Compound & Symmetry & Method & Result \\
\hline
VPb2O4 & I4/mmm & r2SCAN meta-GGA & density 9.00 g/cm³; cohesive energy 4.87 eV/atom \\
GdCs5S4 & Pmmn & DFT (PBE) & largest atomic moment 6.90 μB; magnetisation 0.18 T; lead of parallel spins over the best other order 0.0 meV per magnetic atom \\